crystal	symmetry	functional	theoretical band-gap energy [eV]
CaY$_{2}$Te$_{4}$	P2/m	DFT-HSE06	1.2